Calculated properties

Compound	Symmetry	Theory	Calculated band-gap energy [eV]
ordered Cs0.5Rb0.5Br0.75I0.25	Cmmm	AM05	4.13